At the r²SCAN with spin-orbit coupling level, ordered Cd0.5Zn0.5SnSb2 in I-4 shows an energy gap at the r²SCAN level with spin–orbit interaction of 0.00 eV.

At the Meep, on r²SCAN with the gap of HSE06 level, orthorhombic gadolinium manganite shows a wire grid polarizer contrast ratio at 193 nm of 32.9 dB and a wire-grid polarizer transmittance at 193 nm of 26 %.

According to DFT (r2SCAN), the NaAgGa6 (100) surface in P4/mmm has a surface energy γ of 0.69 J m-2.

According to Boltzmann transport with scattering in proportion to the density of states (r²SCAN's bands fitted to HSE06's, with spin-orbit coupling), PdSeS in P212121 (temperature: 600, bands: hse06, doping: 19) has a Seebeck coefficient α at 600 K for 10¹⁹ cm⁻³ electron doping with relaxation time τ ∝ 1/DOS of -345 μV/K and a thermoelectric power for 10¹⁹ holes/cm³ at 600 K in the DOS scattering model of 356 μV/K.